HSE06 run on Zr6CoAs2 (P31m), neutral B interstitial, 27-atom cell finished: density of states within about 0.4 eV of the Fermi level = 0.489 states/eV per atom
r²SCAN+D3(BJ)-ATM run on Au3In3Sb (R-3) finished: density of states within about 0.4 eV of the Fermi level = 0.366 states/eV per atom
PBEsol run on ZrTaCo4 (F-43m), Co-site Al, site fraction 1/16 finished: density of states within about 0.4 eV of the Fermi level = 1.286 states/eV per atom, net spin moment of the cell = 0.000 μB, largest spin moment on one atom = 0.000 μB
AM05 run on Ni6Sn7Bi (Pm), Sn-site Pb (site 5 of 7), site fraction 1/14 finished: density of states within about 0.4 eV of the Fermi level = 0.462 states/eV per atom
PBEsol run on Sr2Ag3AlSn4 (P-4m2) finished: density of states within about 0.4 eV of the Fermi level = 0.277 states/eV per atom
r²SCAN-L run on Ag6SnSb (P-6m2) finished: density of states within about 0.4 eV of the Fermi level = 0.281 states/eV per atom
BEEF-vdW run on Sc2AsSb (P63/mmc), Te substituting for Sb, 1 in 8 (remark: doubtful) finished: density of states within about 0.4 eV of the Fermi level = 0.339 states/eV per atom
PBEsol run on B20 PtAl (remark: doubtful) finished: density of states within about 0.4 eV of the Fermi level = 0.198 states/eV per atom
PBEsol run on A15 V3Ge (Pm-3n) finished: density of states within about 0.4 eV of the Fermi level = 1.289 states/eV per atom
HSE06 run on In2PAs (P4/mmm), Ge substituting for As, 1 in 8 finished: density of states within about 0.4 eV of the Fermi level = 0.401 states/eV per atom
HSE06 run on Co5IrPd6 (Cm), close pair (remark: doubtful: the cells may be in different spin or electronic states, so their differences needn't come from the stated change) finished: density of states within about 0.4 eV of the Fermi level = 0.343 states/eV per atom, spin polarisation near the Fermi level = -30.65 %, net spin moment of the cell = 27.71 μB, largest spin moment on one atom = 2.450 μB
r2SCAN run on YbCu2 (P63/mmc) (remark: doubtful: the average over energy may be far from the value at the Fermi level itself, and can even change the other way) finished: density of states within about 0.4 eV of the Fermi level = 2.753 states/eV per atom
PBEsol run on Cu3Pd5Sn3 (Cm) finished: density of states within about 0.4 eV of the Fermi level = 0.361 states/eV per atom
r²SCAN+SOC run on SrIr2GaSn (Cmme) finished: density of states within about 0.4 eV of the Fermi level = 0.432 states/eV per atom
HSE06 run on hcp Y (P63/mmc) finished: density of states within about 0.4 eV of the Fermi level = 1.423 states/eV per atom
SG4 run on Ti3Rh2NiGaAl2 (Amm2), neutral Rh vacancy, 27-atom cell finished: density of states within about 0.4 eV of the Fermi level = 0.695 states/eV per atom